Simulation summary

| crystal | symmetry | case | theory | remark | result |
|---|---|---|---|---|---|
| −2.4%-strained Si-polar 3C-SiC(111) with adsorbed bromine | - | - | DFT (PBEsol) | counted from the hydrogen-terminated face | surface stress change Δτ -10.6 N/m |
| (0001) Sr4Cu13 surface | R-3m, rhombohedral | - | DFT (PBE) | - | E_surf 0.15 J m⁻² |
| 40 µm of 4H-GaN, doped to 2e15 cm⁻³ | - | - | VASP (PBE) | - | VBR 4400 V; log10(J_tunnel) at VBR -1.04 A/cm²; electric field for an electron ionisation coefficient of 10⁴ cm⁻¹ 2.71 MV/cm; minimum hole energy for impact ionisation 2.98 eV |
| BaZn | R-3m, rhombohedral | - | optB86b-vdW | - | formation energy -0.20 eV atom⁻¹ |
| (101) SrPtAl surface | Pnma, orthorhombic | - | DFT (r2SCAN) | - | workfunction 2.58 eV |
| (100) MgCu4Sn-type LaMgNi4 surface | - | without spin polarization | DFT (PBE) | - | E_surf 1.32 J m⁻² |
| (0001) CsHf3Bi2Sb3 surface | P6_3/mmc, hexagonal | - | r²SCAN+rVV10 | - | E_surf 0.25 J m⁻² |
| (311) ZrCu2Zn surface | Fm-3m, cubic | - | DFT (r2SCAN) | - | E_surf 1.89 J m⁻² |